Simulation summary

gaseous IrO2(OH)⁺, cation of: hydroxodioxoiridium / ωB97M-V//ωB97X-D3(BJ) / ground-state multiplicity 2
gaseous SiH3OO⁺, cation of: silylperoxyl radical / ωB97M-V//ωB97X-D3(BJ) (remark: the ion is at best metastable) / ground-state multiplicity 3
gaseous Mn(OAc)2 / ωB97M-V//PBE0-D3(BJ) / spin multiplicity of the ground state 6
gaseous Ru(mmp)2, mmp: 1-methoxy-2-methyl-2-propoxo / ωB97M-V//PBE0-D3(BJ) / spin multiplicity of the ground state 3
gaseous IrCp(CO)(py), py: pyridine / ωB97M-V//PBE0-D3(BJ) / spin multiplicity of the ground state 1
gaseous Rh(PF3)4⁻, anion of: tetrakis(trifluorophosphine)rhodium / ωB97M-V//ωB97X-D3(BJ) / ground-state multiplicity 1
gaseous WI⁻, anion of: tungsten monoiodide / ωB97M-V//ωB97X-D3(BJ) (remark: a ground state's spin is unsure) / ground-state multiplicity 5
gaseous Ni(NMe2)2⁺, cation of: bis(dimethylamido)nickel / ωB97M-V//ωB97X-D3(BJ) (remark: a ground state's spin is unsure; spin-contaminated) / ground-state multiplicity 2